Simulation summary

When SiC (Amm2) ((001) biaxial strain, ε = +3%) is calculated with PET-OMAD-S (machine-learned potential), the strain energy E$_s$ is 20.23 meV atom⁻¹ and the average in-plane stress (tensile positive) is 9.562 GPa. We ran rev-vdW-DF2 on MoTeO$_6$ (Pmn2$_1$) and found that its cell parameter a is 3.779 Å, its b-axis length is 13.53 Å, its c-axis lattice parameter is 3.808 Å, its ρ is 5.451 g/cc and its average nearest-neighbor distance ⟨d$_{NN}$⟩ is 1.843 Å. We ran revPBE on Ni$_2$Pd$_3$VSiGe$_2$ (Pm) and found that its net magnetic moment μ is 0.2 μB/atom. We ran PET-OMat-S (machine-learned potential) on CoFe$_3$ (P4/mmm) and found that its V/N is 11 Å^3/atom. We ran DFT-PBE on Ni$_2$IrTa$_3$ (Pmma) and found that its cell parameter a is 13.37 Å, its b-axis length is 2.838 Å and its c-axis lattice parameter is 4.757 Å. We ran DFT-PBEsol on Bi$_2$PbMg (P4/mmm) ((001) biaxial strain, ε = -1.2%) and found that its strain component in the direction normal to (001) is 1.196 %. We ran DFT (r2SCAN) on GaInO3 (R32) (+1.5% uniaxial strain along [0001], other dimensions held) and found that its electron effective mass m* is 0.20 mₑ. We ran RPBE on B2 AuLi (remark: doubtful) and found that its mean carrier speed at the Fermi energy is 11.22 10⁵ m/s. When NiPtCo (P3m1) is calculated with DFT-PBEsol, the formation energy is 0.0 eV/atom. We ran DFT (LDA) on Sn2Ge3Si3 (P3m1) (at 4 GPa) and found that its V/N is 22 Å^3/atom. We ran PBE+D3(BJ) on TiCl$_4$ (P2/c) and found that its theoretical bandgap energy is 2.4 eV. We ran PBE+D3(BJ) on ordered YBiSe$_{1.5}$Te$_{1.5}$ (Cm) ((100) biaxial strain, ε = -3%) and found that its hole effective mass (harmonic mean over directions) is 0.324 mₑ, its strain energy E$_s$ is 14.14 meV atom⁻¹ and its average in-plane stress (tensile positive) is -2.552 GPa. We ran DFT-PBE on Na2ZnSi2O6 (Fdd2) and found that its theoretical smallest direct gap is 3.874 eV. When a sheet of Hf2ZrS2Se4 (+0.75% uniaxial strain in its plane, at right angles to a shortest lattice vector) is calculated with DFT-PBEsol, the EA is 5.1 eV. When Ge3Si (P-6m2) (-2% uniaxial strain along [0001]) is calculated with DFT (r2SCAN), the theoretical smallest direct gap is 0.212 eV. We ran MACE-MPA-0 (machine-learned potential) on InNa3O2 (Pmmm) and found that its K$_0$ is 35 GPa. We ran LAK on Sn$_5$CuO$_6$ (Cm) (remark: doubtful: it includes the strain energy of another functional's geometry) and found that its formation energy is -1.3 eV/atom. When fergusonite LaNbO4 (C2/c) (+0.5% biaxial strain in the (010) plane) is calculated with MACE-MPA-0 (machine-learned potential), the strain energy E$_s$ is 0.492 meV atom⁻¹ and the average in-plane stress (tensile positive) is 1.072 GPa. We ran DFT-PBEsol on ordered Hf$_{0.25}$Zr$_{0.75}$O$_2$ (Cmmm) (at 6 GPa) and found that its V/N is 11 Å^3/atom. We ran SevenNet-0 (machine-learned potential) on Ni$_2$Pt$_3$Fe$_5$ (P4/mmm) ((100) biaxial strain, ε = -1.5%) and found that its strain energy E$_s$ is 4.842 meV atom⁻¹ and its average in-plane stress (tensile positive) is -3.899 GPa. We ran DFT (LDA) on VSnGe$_2$ (P-4m2) (keeping the SnSiGe$_2$ lattice) and found that its average DOS within approximately ±0.2 eV of the Fermi level is 0.789 states/eV per atom, its mean carrier speed at the Fermi energy is 2.419 10⁵ m/s, its spin polarization near the Fermi level is 57.68 % and its largest atomic spin magnetic moment is 0.701 μ_B. We ran PBEsol0 on GeSi$_2$N$_4$ (Pm) and found that its theoretical bandgap energy is 5.7 eV. When GeHfCSn (P3m1) is calculated with DFT (LDA), the average DOS within approximately ±0.2 eV of the Fermi level is 0.568 states/eV per atom. We ran DFT-PBEsol on InScO$_2$Se (P2/m) (at 10 GPa) and found that its cell parameter a is 4.063 Å, its b-axis length is 3.319 Å, its c-axis lattice parameter is 5.900 Å, its ρ is 5.950 g/cc and its average nearest-neighbor distance ⟨d$_{NN}$⟩ is 2.127 Å.